First-principles data

crystal	case	method	longest distance from Nb to its first shell of neighbours [Å]	mean transverse strain [%]
monoclinic lanthanum orthoniobate	+1.6% [001] uniaxial strain	r²SCAN	1.885	-0.334